DFT results

Task: estimate the DFT-HSE06 result for PdV3N in Pm-3m.
Answer: cell volume per atom 11.8 A^3/atom

Task: estimate the r²SCAN50 result for BaP3 in C2/m (under biaxial strain of +3% in the (100) plane).
Answer: calculated smallest direct gap 3.371 eV

Task: estimate the DFT-HSE06 result for Al2SbAs in P4/mmm.
Answer: average DOS within approximately ±0.2 eV of the Fermi level 0.385 states/eV per atom and average band velocity magnitude at EF 7.583 10⁵ m/s

Task: estimate the DFT-PBEsol result for Zn2AgZr in Fm-3m.
Answer: cell volume per atom 16.2 A^3/atom

Q: What does PET-OMat-S (machine-learned potential) give for InGa6P5As2 in R3m (-0.75% uniaxial strain along [11-20])?
A: The strain energy is 0.445 meV per atom and the σ (uniaxial, tension positive) is -0.828 GPa.

Q: What does DFT-HSE06 give for YAcRb2Se4 in P2/m?
A: The calculated bandgap is 2.98 eV.

Task: estimate the DFT-PBEsol result for MnCu2Ba2O2Se2 in I4/mmm.
Answer: total magnetic moment per atom 0.47 Bohr magnetons per atom

Q: What does DFT-HSE06 give for AcAgOSe in P4/nmm (+1.5% biaxial strain in the (110) plane, other dimensions held)?
A: The calculated bandgap is 1.89 eV.